Formula  Space group  System  Theory  Remark  Result
Zr2Ta2CN  P3m1, No. 156  -  PBEsol  -  mean atomic volume 14.7 Å3/atom
SrSiF6  Fm-3m, No. 225  -  PBEsol  -  min. optical phonon freq. at Γ (imag. as negative) -27.70 cm-1; ε∞ (isotropic average) 1.805; long-wavelength index of refraction (isotropic average) 1.343; signed birefringence (nε − nω) 0.000
Zn2ScGa3O8 (zinc scandium gallium oxide)  R-3m, No. 166  -  PBEsol  -  static dielectric constant 12.8
Tl2TeS4  I4/m  -  PBEsol  -  theoretical energy band gap 0.82 eV
Re-Ga compound Re3Ga  Fm-3m, No. 225  -  HSE06  -  E_form 0.17 eV atom⁻¹
LiTiNO  Pmmn  -  OFR2  -  theoretical energy band gap 1.20 eV
ordered Ge1.5Si1.5C  Pmm2, No. 25  -  HSE12s  -  theoretical Eg (direct) 0.366 eV
Al6P5As  C222, No. 21  -  r2SCAN  -  E_form -0.73 eV atom⁻¹
CrWSi2C4  P3m1, No. 156  -  PBEsol  -  total magnetic moment per atom 0.11 μB/atom
SnAg2GeAs2  P1, No. 1  -  WC  -  N(E) within ~0.2 eV of EF 0.239 states/eV per atom
VIr2Rh  P4/mmm  +1% biaxial strain in the (110) plane  optB88-vdW  -  mean atomic volume 14.2 Å3/atom
CaFeMnP2 (calcium iron manganese phosphide)  I-4m2, No. 119  -  r2SCAN  -  N(E) within ~0.2 eV of EF 0.805 states/eV per atom; polycrystalline shear modulus in the Voigt-Reuss-Hill approximation 76.47 GPa; Young's modulus (Voigt–Reuss–Hill average) 180.2 GPa; elastic tensor component C11 270.5 GPa; elastic tensor component C12 72.79 GPa; elastic tensor component C13 48.30 GPa
YMoC2 (yttrium molybdenum carbide)  P63/mmc, No. 194  -  PBEsol  -  elastic tensor component C33 402.5 GPa; elastic tensor component C44 134.8 GPa; Poisson's ratio νH in the Hill approximation 0.265; longitudinal wave velocity of the polycrystalline aggregate 7.563 km/s; polycrystalline shear wave velocity 4.277 km/s; elastic Debye temperature θD 615.1 K
Cs3KAu2P2 (cesium potassium gold phosphide)  Pm, No. 6  using the Cs3KAg2P2 cell parameters  PBEsol  doubtful  ε∞ (isotropic average) 7.760; long-wavelength index of refraction (isotropic average) 2.786
AuCu2SbS4  I-42m  +1% uniaxial strain along [001]  MGGAC  -  N(E) within ~0.2 eV of EF 0.041 states/eV per atom
InAl3P2Sb2  Cm  -  SevenNet-0 (machine-learned potential)  -  mean atomic volume 26.4 Å3/atom
Mg-Sc-Cu compound MgSc3Cu2  P4/mmm, No. 123  -  PET-MAD-S 1.6 (machine-learned potential)  -  polycrystalline shear modulus in the Voigt-Reuss-Hill approximation 30.78 GPa; Young's modulus (Voigt–Reuss–Hill average) 79.08 GPa; elastic tensor component C11 111.3 GPa; elastic tensor component C12 40.89 GPa; elastic tensor component C13 49.88 GPa; elastic tensor component C33 64.31 GPa
Sr2Ni2Ru2Si3Ge  C2  -0.75% biaxial strain in the (001) plane  PET-OMat-S (machine-learned potential)  -  min. optical phonon freq. at Γ (imag. as negative) 106.6 cm-1
YIr2Al3  P6/mmm  -  MACE-MPA-0 (machine-learned potential)  -  E_form -0.84 eV atom⁻¹
ZnInAsSe  R3m  -1% biaxial strain in the (0001) plane  TM  -  ΔE vs. the undeformed cell 1.895 meV per atom; average in-plane normal stress (+ tensile, − compressive) -1.190 GPa
NbPtSi (niobium platinum silicide)  P4/nmm, No. 129  -  HSE06  -  elastic tensor component C33 434.2 GPa; elastic tensor component C44 95.82 GPa; Poisson's ratio νH in the Hill approximation 0.295; longitudinal wave velocity of the polycrystalline aggregate 5.791 km/s; polycrystalline shear wave velocity 3.124 km/s; elastic Debye temperature θD 417.9 K
Pt6InSi (platinum indium silicide)  P4/mmm, No. 123  -  PBEsol  -  E_form -0.40 eV atom⁻¹
Hf3Zr5S4  Cm  -  LDA  doubtful: it includes the strain energy of another functional's geometry  alloy formation enthalpy from the P-3m1 parent compounds Zr2S and Hf2S 7.572 meV per atom
AgCuF6 (silver copper fluoride)  R-3, No. 148  +1.2% (11-20) biaxial strain  AM05  doubtful: a missing or small moment may come from starting with too little spin, or none  total magnetic moment per atom 0.00 μB/atom